| crystal | space group | system | method | remark | result |
|---|---|---|---|---|---|
| NH2* → NH* + H* on Rh(111) at a NH precoverage of 6.0 nm⁻² | - | simulation cell of 1.01 nm² in the surface plane | harmonic transition-state theory on r2SCAN+rVV10//rev-vdW-DF2 | the same calculation in rev-vdW-DF2 missed its lab check on clean surfaces' barriers; the slab's lower magnetic state isn't used | base-10 logarithm of the forward reaction rate constant in s⁻¹ at 200 °C 1.0; base-10 logarithm of the forward reaction rate constant in s⁻¹ at 300 °C 3.2; base-10 logarithm of the forward reaction rate constant in s⁻¹ at 400 °C 4.7; log10 of the reverse rate coefficient in s⁻¹ per surface site at 300 °C, for unit coverages of the reacting species 2.0 |
| gaseous IrCp(CO)(PF3) | - | name: carbonyl(cyclopentadienyl)(trifluorophosphine)iridium | r2SCAN-D4//ωB97X-D3(BJ) | not checked against measurements | vertical ionization energy 7.67 eV; adiabatic ionization energy 7.38 eV; adiabatic electron affinity Eea 0.61 eV; anion vertical electron detachment energy (VEDE) 1.58 eV |
| the aqueous equilibrium [Ni(C2O4)(H2O)4] ⇌ [Ni(C2O4)(OH)(H2O)3]⁻ + H⁺ | - | ligand, in any protonation state: oxalate | ωB97M-V/SMD//B3LYP-D4 with no outer waters and a literature proton hydration energy | this method missed its lab check; the method's mean absolute error on like measurements is 4.1 log units | pK_a at 25 °C 11.6; standard reaction free energy ΔG° at 25 °C 66.1 kJ/mol |
| the reaction cyclo[C(CH2)CHCHCHCH]* → cyclo[C(CH2)CCHCHCH]* + H* on Pt(111) | - | - | optB88-vdW//rev-vdW-DF2 | the same calculation in rev-vdW-DF2 missed its lab check | energy barrier for the surface reaction from the adsorbed initial state 1.58 eV; ETS relative to the gas-phase reactant -1.57 eV |
| gas-phase ion-pair formation e⁻ + MoCl3(OMe) → MoCl3⁻ + OCH3⁺ (rearranged) + e⁻ | - | - | CCSD(T)//ωB97X-D3(BJ) | not checked against measurements | thermodynamic energy threshold E_thr at 0 K 8.01 eV |
| Os | P63/mmc | isolated [0001] wire in vacuum, 0.46 nm in diameter,, temperature 300 K, axial current flow, 5 atoms in the 1D unit cell | RPBE on rescaled r2SCAN geometries | not checked against measurements; the relaxation wasn't fully converged; functionals differ widely on its moments | conductance in the ballistic limit 4.03 G₀; ballistic conductance per unit area 1.89 ×10¹⁵ S/m²; ballistic conductance per unit area relative to bulk 1.34; (σ/τ)/(σ/τ)_bulk at equal constant τ 1.03; percentage of ballistic conductance carried by majority-spin electrons 62 % |
| reaction Ru(acac)2(CO)2* + O* → Ru(acac)(CO)2* + CH3C(O)2CHC(CH3)O* on Ru(0001) | - | acac: acetylacetonate | harmonic transition-state theory on r2SCAN+rVV10//rev-vdW-DF2 | the same calculation in rev-vdW-DF2 missed its lab check on barriers; only an estimate, as no saddle converged | log10 of the forward rate coefficient in s⁻¹ per surface site at 200 °C, for unit coverages of the reactants 0.4; log10 of the forward rate coefficient in s⁻¹ per surface site at 300 °C, for unit coverages of the reactants 2.8; log10 of the forward rate coefficient in s⁻¹ per surface site at 400 °C, for unit coverages of the reactants 4.4; log10 of the reverse rate coefficient in s⁻¹ per surface site at 300 °C, for unit coverages of the reacting species 0.2 |
| N on O's site in amorphous In-Ga-Zn oxide (In:Ga:Zn = 1:4:1) | - | at an O site originally bonded to Ga at 1.81 Å, Ga at 1.87 Å, Zn at 1.94 Å, Fermi level at the conduction band minimum, against ½N2 and ½O2 | hybrid DFT (HSE06) | a learned potential made the glass; not checked against measurements, and a related check on crystals missed; one site in one model | energy required to form the defect in charge state +1 5.92 eV; energy required to form the defect in charge state -1 3.64 eV |